Calculated properties

HSE06 gives Ti2Cu3 (C2/m) (lattice parameters set to Ti2Pd3 values) (remark: doubtful: it relaxed to a cell whose proportions differ from the given one's by over 8%) a density of states within about 0.2 eV of the Fermi level of 0.600 states/eV per atom.

HSE06 predicts that ordered In0.5Ga0.5Sb (P2/m) has a density of states within about 0.2 eV of the Fermi level of 0.398 states/eV per atom and a mean Fermi velocity of 9.684 10⁵ m/s.

rVV10 gives GeSc2STe3 (R3m) (+0.5% (0001) biaxial strain) a density of states within about 0.2 eV of the Fermi level of 0.275 states/eV per atom, an energy relative to the unstrained cell of 0.405 meV/atom and a mean in-plane stress, positive in tension of 0.470 GPa.

LDA (VWN) predicts that L11 PtCu (+4.5% (11-20) biaxial strain) has a density of states within about 0.2 eV of the Fermi level of 0.465 states/eV per atom and a mean Fermi velocity of 7.153 10⁵ m/s.